Calculated properties

| Compound | Space group | Case | Method | Result |
|---|---|---|---|---|
| thallium cadmium telluride Tl2CdTe4 | I-4, tetragonal | - | r²SCAN+rVV10 | volume 36.0 Å³ per atom |
| GdAlF6 | Fm-3m | - | PBE | largest atomic moment 6.80 μB; magnetisation 0.61 T; lead of parallel spins over the best other order 0.0 meV per magnetic atom |
| niobium iron silicide Nb2FeSi2 | C2/m, monoclinic | - | r2SCAN | density 6.91 g/cm³; energy above competing phases 48 meV/atom; cohesive energy 5.93 eV/atom; states at Fermi level 0.50 per eV per atom |
| rubidium tantalum selenide RbTaSe3 | C2/m, monoclinic | non-spin-polarized | r²SCAN+rVV10 | calculated least direct gap 0.43 eV |